DFT results

Compound; Case; Method; Remark; Harmonic vibrational frequency [cm⁻¹]
Si(100)-(2×1), with one NH2 and one H on each dimer, and every NH2 on the same side of the row; "band of the bend of NH bonded to two Si (the higher in wavenumber of 2 such; one mode per cell) at the reacting site after the step N-H* + SiMe3(NMe2) → N-SiMe3* + HNMe2, 1.2 nm² cell"; r²SCAN+rVV10; the product may have lower forms; 1242
amorphous SiO2 surface carrying 4.1 × 10¹⁴ OH/cm²; "band of the rock of CH3 bonded to N (the 3rd highest in wavenumber of 4 such; one mode per cell) at the reacting site after the step O-H* + O-Hf(C5H5)(NMe2)2* → (O)2Hf(C5H5)(NMe2)* + HNMe2 (earlier: HfCp(NMe2)3 binds at O-H and loses NMe2 as HNMe2), supercell cross-section 1.5 nm²"; rev-vdW-DF2; "such values missed their lab check in r2SCAN+rVV10; one small patch, and a learned potential made the glass; the product may have lower forms"; 1076